| Formula | Space group | Case | Method | Result |
|---|---|---|---|---|
| FeK₂IO₆ | P-3m1 | - | r²SCAN+U | mean atomic volume 16.5 Å3/atom |
| MgOsSi | P4/nmm | no spin | r2SCAN | ΔEf -0.32 eV/atom |
| Pd₂Ba₃O₄Br₂ | I4/mmm | - | rev-vdW-DF2 | mean atomic volume 19.7 Å3/atom |
| chalcopyrite CuTlSe₂ | - | - | r²SCAN+rVV10 | bulk modulus 58 GPa |